DFT results

Compound	Case	Theory	Remark	Result
amorphous In-Ga-Zn-O (In:Ga:Zn = 1:2:1)	Ga atom (bonded to 5 O at 1.88 to 2.04 Å), melt-quench model no. 2, without defects	LAK on r²SCAN geometries	such values missed their lab check; a learned potential made the glass	⁷¹Ga quadrupolar coupling constant C_Q 7.7 MHz
amorphous form of InGaZnO<sub>4</sub>	Ga atom (neighbours O at 1.85, 1.87 and 1.92 Å; H at 1.60 Å; nearest metal Ga at 2.97 Å; 1.6 Å from the defect) at interstitial H (charge -1; as H on metal; nearest metals Ga at 1.6 Å, Zn at 2.0 Å, Ga at 2.8 Å, In at 3.0 Å and Ga at 3.3 Å)	r2SCAN meta-GGA	such values missed their lab check; a learned potential made the glass; usually not the lowest form at this charge; includes a lasting rearrangement of the glass	⁷¹Ga quadrupolar coupling constant C_Q -18.0 MHz; quadrupolar asymmetry 0.63